Computed values

Formula; Symmetry; Case; Functional; Remark; Result
Ge2Si; P3m1; -0.75% isotropic strain within the (0001) plane; HLE17; -; theoretical minimum vertical band gap 0.906 eV
ordered EuGa0.5Al0.5; R3m; -; HSE06+D3(BJ); -; formation energy -0.34 eV per atom
ordered Ba0.5Ca0.5CuP; P-3m1; -; r²SCAN+SOC; -; D(E) averaged from about 0.2 eV below to about 0.2 eV above EF 0.151 states/eV per atom
D019 Co3W; P6_3/mmc; +3% isotropic strain within the (10-10) plane; optB88-vdW; -; net magnetization 0.23 μB per atom
Cu4PtNb; F-43m; +0.8% isotropic strain within the (110) plane; r2SCAN meta-GGA; -; lowest q = 0 optical phonon frequency ν_opt (minus sign if imaginary) 97.30 1/cm
Rb2NaTiOF5; I4mm; -; WC; doubtful; CBM effective mass 9.25 m_0
AlTaB4; P6/mmm; -; r2SCAN meta-GGA; -; lowest q = 0 optical phonon frequency ν_opt (minus sign if imaginary) 148.2 1/cm
CuLaAs2; R-3m; -; PET-MAD-S 1.6 (machine-learned potential); -; formation energy -0.62 eV per atom
In2MgCa; Fm-3m; -; SOGGA11; -; lowest q = 0 optical phonon frequency ν_opt (minus sign if imaginary) 65.01 1/cm
SrBa2S3; P-3m1; -; r2SCAN meta-GGA; -; harmonic mean of the directional hole effective masses 0.610 m_0
SnK2Cl2I4; C2/m; -; rev-vdW-DF2; -; volume 37.0 A^3/atom
SnCuIr2; Fm-3m; -; PET-OMat-S (machine-learned potential); -; lowest q = 0 optical phonon frequency ν_opt (minus sign if imaginary) 117.0 1/cm